SiO2(0001) (α-quartz, 9.7 geminal SiOH/nm²), etch step (*O)SiF3 + HF(g) + MeOH(g) → *OH + CH3OH(g) + SiF4(g) (HF breaking the last Si-O back bond, with MeOH as the proton's relay; once the site has reacted with 1 HF), in-plane cell area of 1.44 nm² by HSE06-D3(BJ)//r2SCAN+rVV10 (remark: not checked against measurements) → co-adsorption energy of both molecules before reaction (negative if bound) -1.31 eV, reaction energy (from the separated reactants to the separated products) -0.23 eV, reaction energy (from the separated reactants to the adsorbed products, before desorption) -0.75 eV, desorption energy of both gaseous products 0.52 eV
bare m-WO3(001), reaction N2H4 → NHNH2* + H* (dissociative adsorption), surface supercell of 1.08 nm² by r2SCAN+rVV10 (remark: charge probably enters the slab's conduction band, so it's sensitive to the k-mesh and method) → length of the new H-O bond in the product 0.99 Å, length of the new N-W bond in the product 2.41 Å
N replacing O near the interface of SiO2 on the polar GaN surfaces, depth 2.3 Å in a-SiO2 from interface 1 with the Ga face (0001) of GaN, site with 2 Si neighbours by r²SCAN (remark: one site in one model; the same calculation in HSE06 missed its lab check) → transition level above valence band of GaN (0/-1) 1.33 eV
single Zn adatom on clean Ge(100)-p(2×2) with buckled dimers, prior to any reaction with the substrate by HSE06+D3(BJ)//r2SCAN+rVV10 (remark: the same calculation in r2SCAN+rVV10 missed its lab check) → binding energy against the free atom (positive if bound) 1.09 eV
wet chemical oxidation of the Si-Si bond of SiH(SiH3)2-SiH3 (Si cluster model) with aqueous H2O2, no further explicit waters, etchant at 1 mol/L, one-step oxidation by PBE0-D3(BJ)/SMD//B3LYP-D4 (remark: this method missed its lab check; the change with temperature is unreliable; another saddle is lower in this method) → log10 of the Eyring rate per bond in s⁻¹ (80 °C, 1 mol/L of etchant) -12.7
zinc telluride (ZnTe) (space group F-43m), Zn vacancy, N↑ − N↓ equivalent to 0 μB at q = 0 and 1 μB at q = -1 by DD-r2SCAN + one-dimensional multiphonon theory with HSE06 coupling (remark: the spin is unsure; one vibration describes it poorly; from an extrapolated curve; other routes probably dominate; such values missed their lab check badly, and real capture can be far faster) → direct multiphonon capture cross-section at 300 K (hole capture at charge -1) 2.6e-17 cm²
Si–Si bond-breaking reaction in H2O solution between the NH2O⁻ anion and a corner SiF-Si unit of the H-saturated Si10 cage representing a silicon (111) facet, with 3 extra explicit water molecules and 1 M etchant, via an associative route by ωB97M-V/SMD//B3LYP-D4 (remark: this method missed its lab check; the change with temperature is unreliable) → Gibbs energy barrier at 80 °C (largest rise from the reactants or any minimum reached first) 45.1 kJ/mol, log10 of the Eyring rate per bond in s⁻¹ (80 °C, 1 mol/L of etchant) 6.2
InGaZnO4 (R3m) with Ge on 25% of the Zn sites (3.1×10²¹ cm⁻³), crystal with Ga and Zn in separate layers, periodic array of neutral dopants, at the undoped r2SCAN lattice, site symmetry m, no spin-orbit coupling by HSE06 on r2SCAN geometries (remark: not checked against measurements; the host is distorted throughout the cell) → band velocity relative to the undoped band's (corrected for the array's band folding, conduction band, at the level that one electron per dopant would reach) 0.89, spectral weight kept by the unfolded band (conduction band, at the level that one electron per dopant would reach) 70 %, share of the band on Ge (conduction band, at the level that one electron per dopant would reach) 4.9 %, share of the band on the replaced atom before doping (conduction band, at the level that one electron per dopant would reach) 2.0 %
niobium trialuminide (NbAl3) (space group I4/mmm), Ru at the Nb position, rich limits from the elemental reference phases or the onset of spontaneous vacancy formation, neglecting secondary compound phases by PBEsol on r2SCAN geometries (remark: not checked against measurements) → solution energy (Nb-rich, Ru from bulk Ru) 0.64 eV, solution energy (Al-rich, Ru from bulk Ru) -1.05 eV
amorphous oxide of In and Ga in the atomic ratio 1:5, O atom (bonded to 1 In and 2 Ga at 1.85 to 2.08 Å), quenched sample no. 3, free of defects by r2SCAN with semicore states (remark: such values missed their lab check; a learned potential made the glass) → quadrupole coupling C_Q of ¹⁷O 5.41 MHz
near-interface H interstitial in Al2O3/Si(001), 3.7 Å into the Si from interface 1, the upper (001) face of Si against Al2O3, bonded to 2 Si at charge +1, bonded to 1 Si at charge -1, Fermi level at the VBM of Si, against H2 molecules by HSE06 (remark: one site in one model; not checked against measurements) → formation energy (charge 0) 1.47 eV, formation energy (charge -1) 2.28 eV
protonolysis channel of the gas-phase Al(CH3)2Cl + CH3CH(CH3)OH reaction leading to Al(CH3CH(CH3)O)(CH3)Cl + CH4 by PBE0-D3(BJ)//ωB97X-D3(BJ) (remark: the same calculation in ωB97M-V missed its lab check on activation energies) → activation enthalpy at 298 K (from separated reactants, singlet path) -35.0 kJ/mol
unsupported (100) nanosheet comprising 8 cationic layers of t-Hf0.5Zr0.5O2 (P42/nmc), 3.6 × 3.6 × 5.2 Å cell setting, Hf/Zr ordered in alternate layers, 3 O removed per 37 Å² of each surface and 2 F added per atom removed by PBEsol on r2SCAN+rVV10 geometries (remark: not checked against measurements; it may have no barrier to the lower form; only metastable) → magnitude of the difference between its faces' vacuum levels 0.09 eV
bare m-HfO2(-111) surface, surface Hf atom (bonded to 6 O, and to C of the adsorbate; 0.9 Å below the adsorbate-free surface's top heavy atom) beside intact adsorbed AlMe2(OiPr), at a coverage of 0.76/nm² by r2SCAN+rVV10 → shortest bond length Hf-O 2.04 Å, longest bond length Hf-O 2.26 Å, bond length Hf-C (to the adsorbate) 2.83 Å
the reaction SiI2CH3* → CH3* + SiI2* on Si-terminated HfSi(210) (axes b < c < a) by r2SCAN+rVV10//rev-vdW-DF2 (remark: the same calculation in rev-vdW-DF2 missed its lab check; only an estimate, as no saddle converged) → activation barrier from the adsorbed reactant 2.18 eV
α-AlF3(01-12) at its sixfold-coordinated site, ligand transfer F* + Sn(acac)2 → acac* + SnF(acac), which hands acac to a top Al atom (originally bonded to 6 F), cell area 1.92 nm² by r2SCAN+rVV10 (remark: not checked against measurements) → adsorption energy before reaction (negative if bound) -1.69 eV, reaction energy (from the separated reactants to the adsorbed products, before desorption) -3.80 eV, reaction energy (from the separated reactants to the separated products, in the surface's lowest form found) -1.48 eV